Simulation summary

compound & space group & case & theory & remark & specific surface energy [J m⁻²] \\
\hline
CoRu$_3$Sb$_9$Te$_3$(3-2-12) surface & R3 & no spin & r2SCAN & may be polar & 0.94 \\
TaCoNiB2 & I-4m2 & (112) surface, no spin & r2SCAN & - & 2.87 \\
lithium gallium silicide LiGa$_6$Si & R-3m & (01-15) surface plane & r2SCAN & - & 0.96 \\
LaLuTi$_2$O$_5$S$_2$(110) surface & I4mm & - & r2SCAN & - & 0.91 \\
lithium copper antimonide LiCuSb & F-43m & (111) surface plane & PBEsol & - & 0.80 \\
intermetallic ScCuBe$_4$(110) surface & Cmmm & - & PBEsol & - & 2.19 \\
Sr$_2$MgTeO$_6$(10-11) surface & R-3 & - & r2SCAN & - & 1.40 \\
ZrTiTa$_4$O$_8$N$_4$(121) surface & P-1 & - & r2SCAN & - & 1.26 \\
Sn$_3$AsTe$_2$(01-13) surface & P-3m1 & - & r2SCAN+rVV10 & - & 0.42 \\
holmium chromite(100) surface & Pnma & - & r2SCAN+U & - & 1.84 \\
CsTiWO$_4$(AsO$_4$) & P3 & (0001) surface plane & r2SCAN & may be polar & 0.69 \\
intermetallic BaPd$_5$(11-20) surface & P6/mmm & - & r2SCAN & - & 1.26 \\
GaGe$_2$Si$_2$As(111) surface & P2$_1$2$_1$2$_1$ & - & r2SCAN & may be polar & 1.06 \\
palladium gold oxide Pd$_5$Au$_2$O$_8$ & P2$_1$/c & (100) surface plane & r2SCAN & - & 1.18 \\
LuTiTaO6 & Pnc2 & (010) surface & r2SCAN & - & 1.73 \\
titanium sulfide Ti$_3$S$_4$ & P-3m1 & (0001) surface plane & r2SCAN+rVV10 & - & 0.23 \\
copper aluminum disulfide(011) surface & Pna2$_1$ & - & r2SCAN & - & 0.62 \\
erbium bismuth magnesium selenide Er$_3$BiMgSe$_3$ & Pm-3m & (100) surface plane & r2SCAN+rVV10 & - & 0.52 \\
intermetallic BaPdCu(11-22) surface & P-6m2 & - & LDA & - & 0.82 \\
Y$_3$InCN(0001) surface & P6$_3$mc & - & r2SCAN & - & 1.13 \\
scandium titanium carbide Sc$_2$TiC$_3$ & P-3m1 & (10-12) surface plane & r2SCAN & - & 0.81 \\
technetium tribromide(011) surface & Pmmn & - & r2SCAN+rVV10 & - & 0.13 \\
tin germanide Sn$_2$Ge & P4$_2$/ncm & (102) surface plane & r2SCAN & - & 0.78 \\
Sn$_3$SbAs$_2$(01-13) surface & P-3m1 & - & r2SCAN+rVV10 & - & 0.60 \\
Ba6CoSc2Ta3O18 & P-6m2 & (10-10) surface, no spin & r2SCAN+rVV10 & may be polar & 1.78 \\
P2O5 & C2/c & (10-2) surface & PBEsol & - & 0.65 \\
MgCuSb & I-4c2 & (001) surface & r2SCAN+rVV10 & may be polar & 0.80 \\
Ni$_6$SiO$_8$(211) surface & Fm-3m & - & r2SCAN & - & 1.97 \\
CoBe2Si3 & I4cm & (001) surface, no spin & r2SCAN & - & 0.77 \\
La6RhO12 & R-3 & (31-42) surface & r2SCAN & may be polar & 0.93 \\
potassium copper tin silicide K$_3$CuSn$_2$Si$_2$ & Pmmn & (010) surface plane & r2SCAN & - & 0.26 \\
lithium silver antimonide Li$_5$Ag$_4$Sb$_3$ & P3m1 & (10-13) surface plane & r2SCAN & - & 0.51 \\